Simulation summary

With PBE0@PBE, we obtain for a (100) slab of ZrO2 (zirconium oxide) in P42/nmc (5.4 Å thick) a conduction band minimum below the vacuum level of 1.13 eV. When ZrO2 (phase not stated) is measured, the electron affinity is 2.5 eV.